First-principles data

RPBE//rev-vdW-DF2 run on reaction HI* → H* + I* on Ni-terminated δ-Ni2Si(100) (axes b < a < c) precovered with 6.7 I per nm², 1.05 nm² cell (remark: the barrier may be too high, as the path starts above the reactants' lowest state; the saddle is mainly another motion than the bond's breaking) finished: reverse activation barrier from the separately adsorbed products = 0.81 eV
rev-vdW-DF2 run on H2* → 2 H* on the (110) facet of RhAl, Al/Rh-terminated and precovered with 3.0 N(CH3)2 per nm², 1.01 nm² cell (remark: this method missed its lab check on clean surfaces' barriers) finished: reverse activation barrier from the separately adsorbed products = 0.69 eV, transition-state energy relative to the gas-phase reactant = -0.29 eV, ΔE_TS relative to the clean surface (gas-phase reference for both) = 0.22 eV